Compound & Space group & Case & Theory & Result \\
\hline
HfZrN & Pm & +1.5% biaxial strain in the (001) plane & DFT-r2SCAN & DOS within ~0.4 eV of E$_{F}$ 0.451 states/eV per atom; strain-induced change in total energy 6.345 meV atom⁻¹; average in-plane normal stress (+ tensile, − compressive) 5.210 GPa \\
Hf$_{2}$Ag & No. 65 & - & DFT-PBEsol & DOS within ~0.4 eV of E$_{F}$ 1.161 states/eV per atom; total energy with respect to the I4/mmm-ordered phase 217.6 meV atom⁻¹ \\